Computed values

Ag2Au8Zn3 in Cmmm by DFT (r2SCAN) => permittivity at 633 nm (ε1) -17, permittivity at 633 nm (ε2) 10
TlCoCl4 in P-1 by r2SCAN+U+rVV10 => hole mass (at 11° from [011]) 3.5 m_e, hole mass (at 8° from [1−11]) 6.8 m_e, hole mass (at 9° from [110]) 8.5 m_e
CaCoC in P-1 by DFT (r2SCAN) => plasma frequency 2.50 eV, rms Fermi velocity 2.62 ×10⁵ m/s, resistivity times mean free path 23.8 ×10⁻¹⁶ Ω m², lowest plasma frequency 1.12 eV, highest plasma frequency 3.98 eV, resistivity times mean free path along best axis 10.6 ×10⁻¹⁶ Ω m²
Y2RhP in Amm2 by DFT (r2SCAN) => field gradient Vzz (Rh) 10.2 ×10²¹ V/m², field gradient's asymmetry (Rh) 0.08, field gradient Vzz (P) -2.95 ×10²¹ V/m², field gradient's asymmetry (P) 0.21